Calculated properties

InPdRhLi [No. 216] by DFT (r2SCAN) -> formation energy per atom -0.52 eV atom⁻¹
La6Au2Zn [Immm] by DFT (r2SCAN) -> formation energy per atom -0.44 eV atom⁻¹
GaZn8Ag2 [No. 12] by DFT (r2SCAN) -> formation energy per atom 0.03 eV atom⁻¹
LaPtSnH2 [P63/mmc] by DFT (r2SCAN) -> formation energy per atom -0.83 eV atom⁻¹
AgKSO4 [No. 173] by DFT (r2SCAN) -> formation energy per atom -1.49 eV atom⁻¹
C24H20CuN14O6 [No. 2] by r2SCAN+rVV10 -> formation energy per atom -0.02 eV atom⁻¹
In3Ti9C2 [No. 164] by DFT (r2SCAN) -> formation energy per atom -0.50 eV atom⁻¹
Ag2Ga8Al [C2/m] by DFT (r2SCAN) -> formation energy per atom 0.09 eV atom⁻¹
Au2Pd9Co [No. 123] by DFT (r2SCAN) -> formation energy per atom -0.04 eV atom⁻¹
Rh4HfCa3 [No. 123] by DFT (r2SCAN) -> formation energy per atom -0.53 eV atom⁻¹
Au2Ag2Ca7 [No. 44] by DFT (r2SCAN) -> formation energy per atom -0.45 eV atom⁻¹
Cs2ReO3Cl3 [Pnma] by r2SCAN+rVV10 -> formation energy per atom -1.91 eV atom⁻¹
Y4Sb3 [No. 220] by r2SCAN+rVV10 -> formation energy per atom -1.21 eV atom⁻¹
ScMgGa [P63/mmc] by DFT (r2SCAN) -> formation energy per atom -0.48 eV atom⁻¹
Ruddlesden-Popper ZrBa2S4 by r2SCAN+rVV10 -> formation energy per atom -2.25 eV atom⁻¹
Ti6C2ON3 [No. 12] by DFT (r2SCAN) -> formation energy per atom -1.82 eV atom⁻¹